DFT results

At the optB88-vdW//rev-vdW-DF2 level, the reaction Ru(PhEt)(chd)* → Ru(chd)* + PhEt* on Ru(10-11) (PhEt: ethylbenzene, chd: 1,3-cyclohexadiene) (remark: the same calculation in rev-vdW-DF2 missed its lab check; the path may rise further; only an estimate, as no saddle converged) shows an activation barrier relative to the adsorbed reactant of 0.80 eV and a saddle-point energy with respect to the gaseous reactant of -1.31 eV.
At the r2SCAN+rVV10 level, SiH3(NMe2) adsorbed on bare CoSi2(111), ending in a Si-Co-Si trilayer (not dissociated, surface concentration 0.91E14 cm-2) (remark: at best metastable, as a reacted form is lower in r2SCAN+rVV10) shows a surface deformation energy of 0.08 eV, an E_def(adsorbate) of 0.35 eV, an interaction energy of adsorbate and substrate frozen in their adsorbed geometries of -1.62 eV and a nonlocal dispersion component of E_ads of -0.45 eV.
According to r2SCAN+rVV10, monoclinic HfO₂ (P21/c) with Sc on 6.25% of its metal sites, 1.56% of its O sites vacant as charge compensation and an extra 1.56% vacant without it (no applied stress, one SQS realization with cell contents Hf₃₀Sc₂O₆₂) has an effective CN of Sc of 6.1, a mean bond length around Sc of 2.123 Å, an effective CN of Hf of 6.5, a mean bond length around Hf of 2.121 Å, an effective CN of O of 3.4 and a mean bond length around O of 2.123 Å.
At the rev-vdW-DF2 level, the reaction cyclo[CH(SiI2)CHCHCHCH]* → cyclo[CH(SiI)CHCHCHCH]* + I* on Si-terminated tetragonal MoSi2(112) (remark: this method missed its lab check; the surface itself rearranges) shows an activation barrier relative to the adsorbed reactant of 0.48 eV.
According to rev-vdW-DF2//r2SCAN+rVV10, SiHCl3 adsorbed on amorphous Si2N2O with 1.7 NH2, 3.4 OH and 3.4 NH per nm² (1.18 nm² cell) (remark: not checked against measurements; includes a surface proton's move; one patch of a glass that a learned potential made; the slab has a lower form) has a non-dissociative adsorption energy (negative if bound) of -0.46 eV.
According to r2SCAN-D4//ωB97X-D3(BJ), the gas-phase dissociation SF4Br → SF4 + Br (remark: not checked against measurements; a species has a lower, rearranged form; the neutral has a lower form) has an energy required to break the bond at T = 0 K of -0.31 eV.
According to harmonic transition-state theory on RPBE//rev-vdW-DF2, CH₃OH* dissociation to CH₃* + OH* on Al₃Ta(110)-Al (remark: a structure isn't fully relaxed; the program warned about an electronic state) has a log10 of the forward rate constant in s⁻¹ at 200 °C of 5.1, a log10 of the forward rate constant in s⁻¹ at 300 °C of 6.7, a log10 of the forward rate constant in s⁻¹ at 400 °C of 7.8, a log10 of the backward rate constant in site⁻¹ s⁻¹ at 300 °C and unit coverages of -8.1 and a log10 of the fraction of gas-phase collisions with the surface that lead to reaction at 300 °C of -7.3.
At the optB88-vdW//r2SCAN+rVV10 level, the reaction C5H7O2* + H2 → Hacac + H* at a full inhibitor layer of acetylacetone (enol) (bound by Hacac + OH* → C5H7O2* + H2O; 2.8 per nm²) on wurtzite CoO(0001) with 5.7 bridging OH per nm² (a model of cobalt's native oxide) (1.40 nm² cell) (remark: r2SCAN+rVV10 missed its lab check on layers' densities and losses; this method nearly closes the oxide's gap) shows a ΔEr for forming the adsorbed products from the non-interacting reactants of 0.95 eV, an overall reaction energy, separated reactants to separated products of 1.77 eV, an overall energy change from isolated reactants to isolated products (with annealing of the surface) of 1.51 eV and a by-product desorption energy of 0.82 eV.
According to r2SCAN+rVV10, the reaction Ge-O + HF → Ge-F + H-O of one molecule with one Ge-O bond in amorphous phase of GeO₂ (for cleavage of one 1.73 Å bond selected for a low transition-state energy, where the attacked Ge has 4 O neighbors and the departing O has 2 Ge neighbors, with an Ge–O–Ge angle of 130°) (remark: barely checked against measurements; a learned potential made the glass; other bonds change too; probably about 0.2 eV too low, to judge by coupled cluster on molecules; the attacked bond doesn't fully break) has an ETS (vs. free gas + empty glass) of -0.28 eV and an Ea (from the molecule's lowest state next to the bond) of 0.41 eV.
According to PBEsol ΔSCF on r2SCAN+rVV10 geometries, a C atom (in C2H7O2Si; bonded to 3 H and Si; one of 2 alike) of the adsorbed product of the step O-SiMe2(NMe2)* + H2O2 → O-SiMe2(OOH)* + HNMe2 (earlier: SiMe2(NMe2)2 binds at O-H and loses NMe2 as HNMe2) on low-cristobalite SiO₂ (101) facet terminated by single silanols at 4.9/nm² (adsorbed at an areal density of 0.61/nm²) (remark: its lab check passed, but had no case like this; the product may have lower forms) has a C 1s binding energy (referenced to the vacuum level of the adsorbate-free surface, calibrated to one measured line) of 290.04 eV.
According to HISS, interstitial O in amorphous In-Ga oxide (In:Ga = 1:1) (at a site where it rests at charge 0 as a peroxide ion, with O bonded to In at 2.17 Å, In at 2.19 Å, and O bonded to Ga at 1.96 Å, Ga at 2.20 Å, In at 2.29 Å) (remark: a learned potential made the glass; not checked against measurements, and a related check on crystals missed; a single hole may be bound too weakly; one site in one model) has a (0/-) defect level below the bottom of the conduction band of 0.74 eV, a (-/2-) defect level below the bottom of the conduction band of 1.95 eV, a (0/-) defect level above the top of the valence band of 3.05 eV and a (-/2-) defect level above the top of the valence band of 1.83 eV.
According to LAK, hexagonal caesium graphite (P6/mmm, hexagonal) (crystal structure from r2SCAN) has a resistivity–mean free path product for transport along a, constant-λ approximation of 15.7 ×10⁻¹⁶ Ω m², a (ρ₀λ)_c, constant mean free path of 216 ×10⁻¹⁶ Ω m² and a ρλ product (constant mean free path, from the direction-averaged conductivity) of 22.7 ×10⁻¹⁶ Ω m².
According to r2SCAN+rVV10, Ca/Ge co-substituted wurtzite GaN with cation-site fractions of 8.33% Ca and 8.33% Ge (no applied stress, one SQS realization with cell contents Ga₄₀Ca₄Ge₄N₄₈) has an effective CN of N of 3.8 and a mean bond length around N of 1.947 Å.
According to r2SCAN with spin–orbit coupling + Boltzmann transport with a constant mean free path, orthorhombic TiIrSi (Pnma, orthorhombic) (r²SCAN geometry, b < a < c setting) (remark: not checked against measurements) has a transverse orbital magnetoresistance ratio averaged over three axes for field times mean free path of 100 T nm of 1.4 %, a transverse orbital magnetoresistance ratio averaged over three axes for field times mean free path of 1000 T nm of 48 %, an orbital Δρ/ρ (B ∥ I, three-axis average, Bℓ = 100 T nm) of 0.55 % and an orbital Δρ/ρ (B ∥ I, three-axis average, Bℓ = 1000 T nm) of 15 %.
According to ωB97M-V//ωB97X-D3(BJ), the gas-phase dissociative ionization e⁻ + V(NMe2) → V + NMe2⁺ + 2 e⁻ (remark: not checked against measurements; a ground state's spin is unsure; the ion is taken intact, though it has a lower isomer) has a reaction threshold energy from thermochemistry at 0 K of 11.60 eV.
At the DD-r2SCAN level, a Ga substitutional neighboring a Ga substitutional in c-elemental silicon (most stable geometry for each charge state) shows a relaxation volume for q = -1, EF at the VBM of 6.4 Å3, a trace of the relaxation volume tensor for q = -1, EF at the CBM of 9.2 Å3, a change in formation energy per unit tensile biaxial strain in the (001) plane for charge state -1 with the Fermi level at the valence band maximum of -50 meV/%, a dE_f/dε for uniaxial stress ∥ [110] (ε > 0 in tension, q = -1, EF = E_VBM, min. over orientations) of -49 meV/% and a maximum strain derivative of the defect formation energy over orientations, uniaxial tension along [110], charge state -1, Fermi level at the VBM of 2 meV/%.